Computed values

We ran DFT-HSE06 on the F_O–Zr_Al pair in α-aluminum oxide (R-3c) (charge -1, spin 1/2, about C1 symmetry, nucleus: Al with 5 O at 1.89 to 2.05 Å, 3.06 Å from the atom with the most spin) and found that its e²qQ/h of ²⁷Al is -10.4 MHz, its asymmetry parameter η is 0.24, its Voronoi spin population of the atom is 0.015 electrons, its Ns↑ − Ns↓ in the atom's PAW sphere is -0.004 electrons, its l = 1 component of the spin population in the atom's PAW sphere is -0.001 electrons and its d-orbital spin population in the atom's PAW sphere is 0.001 electrons.
When Sc on Al's site next to Zr on Al's site in wurtzite AlN (P63mc) (charge 0, spin 1/2, about C1 symmetry, nucleus: Al with 4 N at 1.88 to 1.89 Å, 3.2 Å from the atom with the most spin) is calculated with PBEsol on HSE06 geometries, the e²qQ/h of ²⁷Al is 1.75 MHz and the Voronoi spin population of the atom is 0.005 electrons.